Within r2SCAN+rVV10, CsCd₄As₂I₃ (#5) is found to have an electron effective mass m* of 0.12 m0.
W₂MoSe₆ (#189) was studied in r²SCAN, where its electron effective mass m* equals 0.67 m0.